Task: estimate the r2SCAN ΔSCF on r2SCAN+rVV10 geometries result for a surface Hf atom (bonded to 6 O, and to O of the adsorbate; 1.6 Å below the adsorbate-free surface's top heavy atom) beside reacted CO2 (turned into CH2NO2 (with NH2 from the slab, on Hf)) on aminated monoclinic HfO2(001), with 3.8 bridging NH2 and 3.8 bridging OH per nm² (coverage 0.95 per nm²) (remark: its lab check passed, but had no case like this; the surface is metastable, as it has a lower form; other products may be lower; less sure for a transition metal in a compound).
Answer: XPS chemical shift of Hf 4f7/2 from the substrate component 0.28 eV, initial-state part of BE(Hf 4f7/2) − BE(substrate Hf 4f7/2) 0.13 eV and final-state component of the Hf 4f7/2 CLS (referenced to the substrate line) 0.15 eV